DFT results

DFT (r2SCAN) run on orthorhombic In4PdCa(112) [No. 63], In termination above Pd finished: In surface-atom displacement along the outward normal, referenced to the slab center = 0.03 Å
DFT (r2SCAN) run on hexagonal Zr3C2S(0001) [No. 194], half a layer of S termination above Zr finished: surface formation energy = 1.60 J m-2
DFT (r2SCAN) run on tetragonal Al3CuAs2Se2(114) [No. 115], Al3CuAs2Se2 termination above Al3CuAs2Se2, from the bulk band edges finished: ionisation energy = 5.04 eV
r2SCAN with HSE06 band edges run on monoclinic RbZnH2Se2O6Cl [No. 13], missing Rb atom (VRb) (remark: further charges may be stable) finished: zero-phonon line (ZPL) for electron capture at q = 0 = 4.62 eV, relaxation energy E_rel (electron capture, initial charge 0) = 1.64 eV, mean energy of the phonons coupled to electron capture by a center of charge 0 = 70 meV, classical activation energy for non-radiative electron capture by a centre of charge 0 = 1.36 eV, emission maximum assuming radiative electron capture by a center of charge 0 = 2.98 eV, full width at half maximum of the emission band at 300 K for electron capture at charge 0 = 0.85 eV
hybrid DFT (HSE06) run on trigonal AlGaAg2O4 [No. 164], Ga-on-Ag antisite (GaAg) (remark: further charges may be stable) finished: transition level ε(+/2+) measured from the VBM = 0.95 eV, transition level ε(+/2+) measured down from the CBM = 1.47 eV, transition level ε(0/+) measured from the VBM = 1.05 eV, transition level ε(0/+) measured down from the CBM = 1.37 eV
r2SCAN+U run on SrNb0.75V0.25O3 [No. 221], configurationally random alloy finished: formation enthalpy = -3.19 eV per atom
DFT (r2SCAN) run on monoclinic Ga2Au3Ag2(101) [No. 12], Ga termination above AgAu finished: direction-averaged surface stress (tensile positive) = 2.4 N/m
DFT (r2SCAN) run on trirutile Al2TeO6(101), O termination above Al, O, O and Te, from the bulk band edges finished: electron affinity (EA) = 4.31 eV